Calculated properties

Task: estimate the DD-r2SCANH with spin-orbit coupling result for orthorhombic CsTl3I4 in Cmmm.
Answer: excess of the least direct gap over the band gap by DD-r2SCANH 0.00 eV

Task: estimate the DD-r2SCANH with spin-orbit coupling result for ZnAlSbTe in Cc.
Answer: excess of the least direct gap over the band gap by DD-r2SCANH 0.07 eV